Calculated properties

r2SCAN meta-GGA run on TaCoCuAl (F-43m), (110) facet, 8.4 Å film finished: mean distance to the nearest neighbour = 2.457 Å, distance between the film's outermost nuclei = 7.284 Å, shortest distance between two atoms = 2.372 Å
mBEEF run on InB3N4 (P3m1), (11-20) facet, 6.9 Å film (remark: doubtful: it includes the strain energy of another functional's geometry) finished: surface energy = -1.00 J/m2
DFT (PBEsol) run on Ra2Bi3SbO12 (C2) (remark: doubtful: the cell isn't fully relaxed) finished: hole mass (harmonic mean over directions) = 2.632 m_e, energy of mixing from RaBi2O6 and RaSb2O6 in the P-31m structure = 2.015 meV/atom
r²SCAN+D3(BJ)-ATM run on CaPd2Ga3 (P6/mmm), zinc substitutional on gallium (Zn_Ga), 1 in 18 (remark: doubtful: it includes the strain energy of another functional's geometry) finished: substitution energy = 0.16 eV